formula	space group	case	method	remark	result
Nb2CN	P4/mmm	-	PBEsol	-	density of states within about 0.2 eV of the Fermi level 0.414 states/eV per atom; mean Fermi velocity 8.358 10⁵ m/s
Al-Cu compound AlCu	P-6m2, hexagonal	-	vdW-DF-cx	-	density of states within about 0.2 eV of the Fermi level 0.229 states/eV per atom; mean Fermi velocity 8.588 10⁵ m/s
TiMoGe2Si2	F222	(110) surface, 8.4 Å film	LDA	-	density of states within about 0.2 eV of the Fermi level 0.600 states/eV per atom
D023 ZrAl3	-	(1 0 0) surface, 8.0-Å-thick slab	PBEsol	-	density of states within about 0.2 eV of the Fermi level 0.540 states/eV per atom
silver subfluoride (Ag2F)	-	-	revPBE+D3(BJ)	-	density of states within about 0.2 eV of the Fermi level 0.119 states/eV per atom
Ti3CN2	Cmmm, orthorhombic	(0 1 0) surface, 19.1-Å-thick slab	r²SCAN	-	density of states within about 0.2 eV of the Fermi level 0.341 states/eV per atom
beta-Co	-	(0 0 1) surface, 8.8-Å-thick slab	vdW-DF-cx	-	density of states within about 0.2 eV of the Fermi level 1.202 states/eV per atom; spin polarisation near the Fermi level -74.24 %; largest spin moment on one atom 1.817 μB
Pd-Au-Cu-Sn compound PdAuCuSn2	P3m1, trigonal	-	PBEsol	-	density of states within about 0.2 eV of the Fermi level 0.339 states/eV per atom
B2CTe	P3m1, trigonal	-	MS2	-	density of states within about 0.2 eV of the Fermi level 0.237 states/eV per atom; mean Fermi velocity 6.299 10⁵ m/s
Cu-Al compound CuAl3	Pm-3m, cubic	(1 1 1) surface, 4.5-Å-thick slab	PBE	-	density of states within about 0.2 eV of the Fermi level 0.682 states/eV per atom
Zn	-	thin film exposing the (10-10) face, with a thickness of about 11 Å	PW91+SOC	-	density of states within about 0.2 eV of the Fermi level 0.278 states/eV per atom
In	-	thin film exposing the (111) face, around 8 angstroms thick, outermost indium swapped out for gold	r²SCAN	doubtful	density of states within about 0.2 eV of the Fermi level 0.407 states/eV per atom
PtCu4	R-3m	(10-11) surface, 6.8 Å film	revPBE	doubtful: the k-mesh, or the interpolation on it, may be too coarse	density of states within about 0.2 eV of the Fermi level 0.392 states/eV per atom
cubic TiC	-	(0 0 1) surface, 17.2-Å-thick slab	LDA	-	density of states within about 0.2 eV of the Fermi level 0.142 states/eV per atom
Heusler ScCu2In	-	(1 1 0) surface, 6.7-Å-thick slab	PBE	-	density of states within about 0.2 eV of the Fermi level 0.636 states/eV per atom
VSi2	-	(001) film, about 10 Å thick, with Ta for the outermost V	SCAN	-	density of states within about 0.2 eV of the Fermi level 0.589 states/eV per atom